DFT results

[HSE06@PBE] ordered CdS0.75Se0.25 (#156), (11-20) slab, 10.6 Å thick film: EA = 4.19 eV
[MACE-MPA-0 (machine-learned potential)] Ag6Al5InO12 (#162): incompressibility = 152 GPa
[optB88-vdW] SnBiSbTe4 (#160): average volume per atom = 35.4 A^3/atom
[GGA-PBEsol] SrRu2As2 (#139), (100) slab, 4.2 Å thick film (remark: doubtful): N(E) within ~0.2 eV of E_F = 0.727 states/eV per atom
[GGA-PBE] ordered Ga0.5Sc0.5AlBN3 (#8) (remark: doubtful: the cell and its end members may not have kept one structure): mixing enthalpy with respect to Cm GaAl3B2N6 and Cm GaSc3B2N6 = 35.14 meV atom⁻¹
[GGA-PBE] ordered Si0.5Ge0.5 (#8), Pb_Ge (site 2 of 7), on 1 of 21 sublattice sites: calculated largest energy gap near the Fermi level = 0.279 eV, calculated energy gap between occupied and unoccupied states = 0.279 eV; vs measured: Si0.5Ge0.5 (alloy, amorphous): optical gap = 1.43 eV (film, hydrogenated a-Si,Ge:H, about 50 at.% Ge, magnetron sputtered, Tauc plot)
[GGA-PBEsol] Sc (Fm-3m): N(E) within ~0.2 eV of E_F = 2.029 states/eV per atom, average Fermi velocity = 2.584 10⁵ m/s
[GGA-PBEsol] Ag3Br2I (#139): incompressibility = 50 GPa